crystal, system, theory, remark, isotropic ¹³C hyperfine coupling a [MHz], axial ¹³C hyperfine coupling b (A∥ = a + 2b) [MHz], net spin on the atom (in its Voronoi cell) [electrons], net s spin on the atom (in its PAW sphere) [electrons], net p spin on the atom (in its PAW sphere) [electrons]
zincblende SiC, "Si vacancy (V_Si), 3C polytype, charge +1, spin 1/2, about C2v symmetry, nucleus: C with 4 Si at 1.88 to 1.89 Å, 2.93 Å from the atom with the most spin, mean of 2 alike", HSE06, "a lower, rearranged state exists; the state is in doubt; may be spin-contaminated", 16.4, 4.21, 0.039, 0.003, 0.022